First-principles data

Q: What does DD-PBE0 on r2SCAN geometries give for an Rh atom inserted into amorphous Sc2O3 (total charge +1, sample mean over the set of cells) (remark: not checked against measurements; a learned potential made the glass; the glass settles at the lowest site, which raises the barrier)?
A: The diffusion barrier for 10 Å of travel starting at the global-minimum site is 2.66 eV.

Task: estimate the HSE06 on r2SCAN geometries result for an Mg atom inserted into amorphous Nb2O5 (total charge +2, sample mean over the set of cells) (remark: not checked against measurements; a learned potential made the glass).
Answer: diffusion barrier for 10 Å of travel starting at the global-minimum site 1.50 eV

Task: estimate the r2SCAN+rVV10 on r2SCAN geometries result for an Ru atom dissolved interstitially in amorphous SiBCN with 8% H content (total charge +1, sample mean over the set of cells) (remark: not checked against measurements; the glass is a bond-switching model; the guest binds to a flaw of the glass in some cells; a lower path may be missing; charge or spin leaves the guest in some cells; an electronic state is unsure).
Answer: diffusion barrier for 10 Å of travel starting at the global-minimum site 2.40 eV

Q: What does HSE06 on r2SCAN geometries give for interstitial Au in a-SiN:H with 20 at.% H (total charge +1, sample mean over the set of cells) (remark: not checked against measurements; the glass is a bond-switching model; the guest binds to a flaw of the glass in some cells)?
A: The diffusion barrier for 10 Å of travel starting at the global-minimum site is 2.18 eV.

Task: estimate the HSE06 on r2SCAN geometries result for an Co atom inserted into amorphous SrTiO3 (total charge +2, sample mean over the set of cells) (remark: not checked against measurements; a learned potential made the glass).
Answer: diffusion barrier for 10 Å of travel starting at the global-minimum site 2.17 eV